DFT results

Compound; Symmetry; Case; Theory; Result
hexagonal MgRh₅; P6̄2m, #189; +2% biaxial strain in the (0001) plane, other dimensions held; HSE03; "density of states within about 0.2 eV of the Fermi level 0.831 states/eV per atom; energy relative to the unstrained cell 16.30 meV/atom; mean in-plane stress, positive in tension 8.799 GPa"
trigonal SnSeTe; P3̄m1, #164; -; optB88-vdW; density of states within about 0.2 eV of the Fermi level 0.616 states/eV per atom
tetragonal WTaMoRu; P4mm, #99; -; r2SCAN meta-GGA; "resistivity from phonons at 300 K (in the basal plane) 40.38 μΩ cm; resistivity from phonons at 300 K (along c) 54.67 μΩ cm; electron-phonon coupling constant λ 0.631; electrons' mean free path at 300 K 4.392 nm"
hexagonal SrHOI; P6₃mc, #186; at 1.5 GPa; r²SCANh; computed smallest direct gap 4.872 eV
monoclinic ordered PbSe₀.₅S₀.₅; C2/m, #12; -; DFT-LDA; bulk modulus 62 GPa
hexagonal Sc₃PtGa₃Si₂; P6̄2m, #189; -; DFT (PBEsol); volume 16.6 Å³/atom
Y6SnSiC2; Fm-3m; -; r2SCAN meta-GGA; density of states within about 0.4 eV of the Fermi level 0.404 states/eV per atom
rhombohedral BeCdZn₂S₄; R3m, #160; -; HSE06 hybrid DFT; computed band gap 2.87 eV